Formula & Space group & System & Functional & Result & experiment \\
\hline
RhPtAl2 & P4/mmm & - & r2SCAN meta-GGA & DOS near E$_{F}$ (about ±0.2 eV) 0.382 states/eV per atom; average Fermi velocity 6.110 10⁵ m/s & - \\
3R-WSe$_{2}$ & R3m, no. 160 & at 1 GPa & PBE+D3(BJ) & lattice parameter along the a axis 3.272 Å; length of lattice vector c 18.88 Å; ρ 9.728 g/cm³; average nearest-neighbour interatomic distance 2.530 Å; shortest bond length from Se to its first coordination sphere 2.529 Å; longest Se bond length in the first coordination shell 2.531 Å & WSe2 (P63/mmc) at ambient pressure: density = 9.32 g/cm³ \\